First-principles data

C<sub>2</sub>KPdRb [P3m1, no. 156], substitutional B impurity at the C site (B<sub>C</sub>) (site 2 of 2), 1 in 12 by DFT (LDA) (remark: doubtful) => total spin magnetic moment of the cell 1 Bohr magnetons, largest atomic spin magnetic moment 0.302 Bohr magnetons
CuO<sub>5</sub>Ti<sub>2</sub> [C2/c, no. 15], neutral O vacancy (V<sub>O</sub>) (4-fold site), 32-atom cell by DFT-PBEsol (remark: doubtful) => total spin magnetic moment of the cell 0.157 Bohr magnetons, largest atomic spin magnetic moment 0.409 Bohr magnetons
AsGaIn<sub>7</sub>P<sub>7</sub> [Pm, no. 6], neutral In vacancy (V<sub>In</sub>) (site 5 of 7), 32-atom cell by DFT-r2SCAN (remark: doubtful: the moment doesn't fit the electron count, so bands are partly filled on this k-mesh) => total spin magnetic moment of the cell 1.339 Bohr magnetons, largest atomic spin magnetic moment 0.316 Bohr magnetons
InS, substitutional Sn impurity at the In site (Sn<sub>In</sub>) in a sheet, 1 in 18 by TM (remark: doubtful) => total spin magnetic moment of the cell 0.500 Bohr magnetons, largest atomic spin magnetic moment 0.083 Bohr magnetons
Mn3B2O6 [Pnnm], Se substituting for O (site 1 of 2), 1 in 24 by DFT-r2SCAN (remark: not the ground state) => total spin magnetic moment of the cell 60 Bohr magnetons, largest atomic spin magnetic moment 4.430 Bohr magnetons
Hg<sub>2</sub>Se<sub>3</sub>TeZn<sub>2</sub> [P-4m2, no. 115], neutral F at an interstitial site (F<sub>i</sub>), 32-atom cell by DFT-PBEsol (remark: doubtful) => total spin magnetic moment of the cell 0.142 Bohr magnetons, largest atomic spin magnetic moment 0.064 Bohr magnetons
C<sub>4</sub>MoTi<sub>2</sub>V [R3m, no. 160], substitutional Mn impurity at the vanadium site (Mn<sub>V</sub>), 1 in 4 by HISS (remark: doubtful) => total spin magnetic moment of the cell 5.111 Bohr magnetons
corundum-type In<sub>2</sub>O<sub>3</sub>, substitutional Au impurity at the In site (Au<sub>In</sub>), 1 in 12 by DFT-PBEsol => total spin magnetic moment of the cell 1.96 Bohr magnetons, largest atomic spin magnetic moment 0.809 Bohr magnetons
RaB2PbO6 [R-3], Zn atom occupying a B lattice site, sublattice concentration 1/8 by optPBE-vdW => total spin magnetic moment of the cell 1 Bohr magnetons, largest atomic spin magnetic moment 0.168 Bohr magnetons
orthorhombic S<sub>2</sub>Si, substitutional Ir impurity at the Si site (Ir<sub>Si</sub>), 1 in 16 by MS-B86bl => total spin magnetic moment of the cell 1.001 Bohr magnetons, largest atomic spin magnetic moment 0.454 Bohr magnetons
delafossite LaCuO2 [R-3m], Eu substituting for La, 1 in 8 by DFT-r2SCAN => total spin magnetic moment of the cell 6 Bohr magnetons, largest atomic spin magnetic moment 6.177 Bohr magnetons
CaF2 [Pnma], Ga substituting for Ca, 1 in 8 by DFT-r2SCAN => total spin magnetic moment of the cell 1 Bohr magnetons, largest atomic spin magnetic moment 0.279 Bohr magnetons
CdGa<sub>4</sub>O<sub>7</sub> [C2/c, no. 15], neutral Ga vacancy (V<sub>Ga</sub>) (site 2 of 2), 24-atom cell by DFT (LDA) => total spin magnetic moment of the cell 3 Bohr magnetons, largest atomic spin magnetic moment 0.810 Bohr magnetons
AgF<sub>4</sub>Pt [Fmmm, no. 69], substitutional Co impurity at the Pt site (Co<sub>Pt</sub>), 1 in 4 by HISS (remark: doubtful: it relaxed to a cell whose proportions differ from the given one's by over 8%) => total spin magnetic moment of the cell 5 Bohr magnetons, largest atomic spin magnetic moment 1.824 Bohr magnetons
6H-perovskite Ba<sub>3</sub>LaO<sub>9</sub>Ru<sub>2</sub>, substitutional Re impurity at the Ru site (Re<sub>Ru</sub>), 1 in 4 by r2SCAN+D3(BJ) => total spin magnetic moment of the cell 4.942 Bohr magnetons, largest atomic spin magnetic moment 1.022 Bohr magnetons
α-FeO<sub>4</sub>S [Cmcm, no. 63], neutral Fe vacancy (V<sub>Fe</sub>), 36-atom cell by HISS => total spin magnetic moment of the cell 22 Bohr magnetons, largest atomic spin magnetic moment 4.302 Bohr magnetons